Crystal; Space group; Case; Functional; Remark; Result
Mo(110)-(2×1) with 0.5 ML of O in threefold hollow sites; -; "surface O atom (bonded to 3 Mo, and to Hf of the adsorbate; 0.2 Å above the adsorbate-free surface's top heavy atom; one of 2 alike) beside reacted HfCp2Me2 (split into C11H13Hf (on O) and CH3 (on Mo)), adsorbed at an areal density of 0.89/nm²"; RPBE ΔSCF on r2SCAN+rVV10 geometries; "its lab check passed, but had no case like this; other products may be lower"; Fermi-referenced O 1s XPS binding energy calibrated to a single measured peak 530.56 eV
an isolated pair of neutral Zn and Ga atoms; -; lowest electronic state found, relative to the separate atoms; scalar-relativistic ωB97M-V; not checked against measurements; "interaction energy at a separation of 0.25 Å 9562.4 eV; interaction energy at a separation of 0.3 Å 6270.6 eV; interaction energy at a separation of 0.35 Å 4203.1 eV; interaction energy at a separation of 0.4 Å 2839.6 eV; interaction energy at a separation of 0.45 Å 1989.1 eV; interaction energy at a separation of 0.5 Å 1444.4 eV"
low-density a-InGaZnO4 (ρ = 5.24 g/cm³); -; "Zn atom (bonded to 4 O; 3.01 Å from the defect) at interstitial H (charge -1; as H on metal; nearest metals In at 1.7 Å, Ga at 2.7 Å, Zn at 3.0 Å, Zn at 3.3 Å and Ga at 3.5 Å)"; HSE06 on r2SCAN geometries; "such values missed their lab check; a learned potential made the glass; usually not the lowest form at this charge"; ⁶⁷Zn quadrupolar coupling constant C_Q -23.5 MHz
the gas-phase dissociative electron attachment e⁻ + HfMe(OMe) → HfMe⁻ + OCH3; -; -; ωB97M-V//ωB97X-D3(BJ); not checked against measurements; Eth (thermochemical, 0 K) 5.13 eV
AlSb; F-43m; interstitial P; DD-RSH-CAM; -; "P–Al nearest-neighbour bond length for charge +1 2.24 Å; P–Al nearest-neighbour bond length for charge -1 2.27 Å"
a-InGaZnO (In:Ga:Zn = 5:1:6); -; Zn atom (bonded to 4 O at 1.89 to 2.09 Å), defect-free, melt-quenched sample 3; r²SCAN; "such values missed their lab check; a learned potential made the glass"; "⁶⁷Zn quadrupolar coupling constant C_Q 20.8 MHz; quadrupole asymmetry parameter η 0.38"
carbon-doped oxide (SiCOH) with one CH3 per Si (amorphous Si22C22O33H66 model); -; reaction Si-CH3 + H2O → Si-OH + CH4 of one molecule with one Si-CH3 bond, in the TS for one 1.84 Å bond picked for low TS energy, with 3 O and 1 C on the attacked Si and 3 H and 1 Si on the leaving C, whose other bonds make 111°, 111° and 112° with the reacting bond; r2SCAN+rVV10; the glass is a bond-switching model; "Bader charge on the attacked Si atom 3.20 e; Bader charge on the leaving C atom -0.55 e; QTAIM charge of the molecule's O atom -1.42 e; Bader charge of the transferred hydrogen 0.58 e"
gas-phase dissociative ionization e⁻ + GeMe3(OiPr) → GeMe2(OiPr) + CH3⁺ + 2 e⁻; -; -; r2SCAN-D4//ωB97X-D3(BJ); not checked against measurements; Eth (thermochemical, 0 K) 13.26 eV
cyclo-CCHCHCHCH/NiSi(111) (Ni/Si termination); -; -; RPBE//rev-vdW-DF2; the same calculation in rev-vdW-DF2 missed its lab check; formation energy ΔEf with respect to gaseous CH4 and H2 6.60 eV
a 3-atom Ta cluster on α-cristobalite SiO2(101) with 4.9 F per nm²; -; lowest heaped or upright form; r2SCAN+rVV10; -; "smallest Ta-Ta separation within the cluster 2.45 Å; d_min to surface F 2.09 Å; overall charge state of the cluster from Bader charge analysis 1.21 e; net Hirshfeld spin moment of the cluster 1.0 μB; adhesion energy of the cluster to the support, without cluster relaxation energy (positive = attractive) 2.13 eV"
the gas-phase ligand exchange Ir(acac)(CO)2 + Al(CH3)2Cl → IrCl(CO)2 + Al(acac)(CH3)2; -; acac: acetylacetonate; transition-state theory with Eckart tunneling on r2SCAN-D4//ωB97X-D3(BJ); "not checked against measurements; overstated, as the saddle lies below the reactants"; "log10 rate constant (cm3 molecule-1 s-1, 100 °C, high-P limit) -10.2; log10 rate constant (cm3 molecule-1 s-1, 200 °C, high-P limit) -11.3; log10 rate constant (cm3 molecule-1 s-1, 300 °C, high-P limit) -12.0; log10 rate constant (cm3 molecule-1 s-1, 400 °C, high-P limit) -12.5"
gas-phase reaction RhCl(PF3)2 + N2H4 → Rh(NH2NH)(PF3)2 + HCl; -; -; transition-state theory with Eckart tunneling on PBE0-D3(BJ)//ωB97X-D3(BJ); "the same calculation in ωB97M-V missed its lab check on rates; overstated, as the saddle lies below the reactants; the pair may be trapped as a complex"; "log10 rate constant (cm3 molecule-1 s-1, 100 °C, high-P limit) -9.8; log10 rate constant (cm3 molecule-1 s-1, 200 °C, high-P limit) -10.1; log10 rate constant (cm3 molecule-1 s-1, 300 °C, high-P limit) -10.8; log10 rate constant (cm3 molecule-1 s-1, 400 °C, high-P limit) -11.5"
gas-phase dissociative ionization e⁻ + La(OMe) → La + OCH3⁺ (rearranged) + 2 e⁻; -; -; r2SCAN-D4//ωB97X-D3(BJ); "not checked against measurements; an atom's spin-orbit lowering may be too small"; Eth (thermochemical, 0 K) 12.10 eV
cubic Si; Fd-3m; Al interstitial at the 30° Shockley partial dislocation, Burgers vector 1/6⟨112⟩, line along ⟨110⟩, glide plane (111), core structure: glide set, with its core atoms paired along the line, one defect per 15.4 Å of line; r²SCAN; -; "nearest-neighbor distance of Al in bulk, q = +1 2.48 Å; Lowdin charge of Al, bulk defect in charge state +1 0.24 e"
aqueous Si–O scission in a Si(OSiH3)(OH)2-OSiH3 cluster used to model SiO2 (H2O as the attacking species, ethylenediamine as the promoter); -; 3 additional explicit water molecules, 1 M etchant, associative mechanism; B3LYP-D4/C-PCM; this method missed its lab check; Gibbs energy change at 25 °C on going from the structure at the foot of the ωB97M-V barrier to the one at its top 70.7 kJ mol⁻¹
Ru (0001), bare; -; "reaction Ru(EtCp)2 → C14H17Ru* + H* (by C-H scission; Ru(EtCp)2 = bis(ethylcyclopentadienyl)ruthenium) at a full inhibitor layer of N,N-dimethylaniline (bound by PhNMe2 → C8H10N* + ½ H2; 1.9 per nm²), less one molecule per cell,, 1.57 nm² surface unit cell, gas-phase pressure of 10 Pa"; transition-state theory on optB88-vdW//r2SCAN+rVV10; "not checked against measurements; assumes that the H is carried off; from a constrained structure, not a true saddle; with estimated vibrations"; "log10(net TOF / s⁻¹) at 150 °C, without competing reactions 4.2; log10(net TOF / s⁻¹) at 250 °C, without competing reactions 4.1; log10(net TOF / s⁻¹) at 350 °C, without competing reactions 4.1"
Si dangling bond with two C back-bonds and one N back-bond near the nitridated SiO2/4H-SiC(11-20) interface; -; 0.6 Å into the 4H-SiC from interface 2, total charge +1, reaction: Si-H + H on an anion → bare Si + H2; r²SCAN; "one path at one site in one model; the same calculation in HSE06 missed its lab check"; "energy of the transition state relative to the neutral dangling bond alone, H2 in the gas and a hole at the valence edge of 4H-SiC -0.82 eV; energy of the final state relative to the neutral dangling bond alone, H2 in the gas and a hole at the valence edge of 4H-SiC -1.14 eV"
gas-phase transition state leading from Si(OCH3)3(CH2CH2CH3) + SiH(OSiH3)3 to SiH(OCH3)2(CH2CH2CH3) + Si(OCH3)(OSiH3)3; -; "singlet path; second reactant: a molecular model of a hydride; surface modeled: silica"; ωB97X-D3(BJ); -; "absolute value of the imaginary frequency 106 cm⁻¹; overall charge on the first reactant's atoms by Hirshfeld (stockholder) partitioning 0.08 e"
OH on clean InP(110); -; molecular adsorption, coverage 0.68 nm⁻²; RPBE-D3//r2SCAN+rVV10; the same calculation in r2SCAN+rVV10 missed its lab check; E_ads (negative for stable adsorption) -2.02 eV
the third transition state in the aqueous cleavage of the Si-N bond of Si(CH2SiH3)(OH)2-NHSiH3 (a cluster model of SiCN) by F⁻; -; "3 further explicit waters, etchant at 1 mol/L, associative path; at this point: Si-N breaks and H transfer"; B3LYP-D4/C-PCM; -; "Si(central)–N(leaving) bond length 2.322 Å; absolute value of the imaginary frequency 302 cm⁻¹"
gaseous ZnH(OEt); -; name: ethoxohydridozinc; PBE0-D3(BJ)//ωB97X-D3(BJ); not checked against measurements; "IE_v 9.37 eV; ionization energy (adiabatic) 8.97 eV"
gaseous ZnMe⁺; -; singlet, cation of: methylzinc; ωB97X-D3(BJ); -; distance between Zn and C 1.968 Å
tetragonal molybdenum silicide (Mo5Si3); I4/mcm; C substitutional on Si (C_Si), Si site with multiplicity 4 and Wyckoff letter a; PBEsol + defect scattering theory; not checked against measurements; Tr(Δρ0)/(3c) (c → 0) 12.6 μΩ cm per at.%
pair of neutral N and S atoms in vacuum; -; minimum-energy electronic state among those found; scalar-relativistic r2SCAN; -; "E_HOMO at R = 0.1 Å -2.78 eV; E_HOMO at R = 0.125 Å -2.81 eV; E_HOMO at R = 0.15 Å -2.86 eV; E_HOMO at R = 0.2 Å -2.05 eV; E_HOMO at R = 0.25 Å -3.33 eV; E_HOMO at R = 0.3 Å -3.81 eV"